Calculated properties

## distorted cubic TaN(100), bare, reaction hexyne → C6H10* (in which its C bonds to the surface's N; hexyne = 3-hexyne), lateral cell area 1.54 nm², under 10 Pa of gas
transition-state theory on rev-vdW-DF2//r2SCAN+rVV10 results
remark: this method missed its lab check on sticking probabilities; a structure isn't fully relaxed; its electronic state is in doubt; the ideal slab's distortion is peculiar to this cell; with estimated vibrations
log10(k/s⁻¹) from the adsorbed state at 250 °C: -0.7

## pristine Mo(110), reaction MoCl5 → MoCl4* + Cl* at a full inhibitor layer of butyltrihydroxysilane (bound by Si(nBu)(OH)3 → SiC4H11O3* + ½ H2; 5.2 per nm²), lateral cell area 1.54 nm², under 10 Pa of gas
transition-state theory on optB88-vdW//r2SCAN+rVV10 results
remark: not checked against measurements; each molecule is taken to wait as the bound ion; from a constrained structure, not a true saddle; includes a rearrangement of the surface; the adsorbed precursor is ionized, so this holds only at about one per cell; the inhibitors move aside, over an unknown barrier; the reference layer relaxed to a lower form; the top may be a constrained point on the way into the layer; with estimated vibrations
log10(k/s⁻¹) from the adsorbed state at 400 °C: -13.7